## hydroxylated rutile SnO₂(110) with 4.7 on-top OH and 4.7 bridging OH per square nanometre, reaction O-H* + WF6 → O-WF5* + HF (first ligand exchange), A = 1.29 nm² per surface cell
r2SCAN+rVV10 results
remark: other bonds change too; sensitive to the slab's thickness
ZPE shift of the initial-state adsorption energy (before reaction): 0.09 eV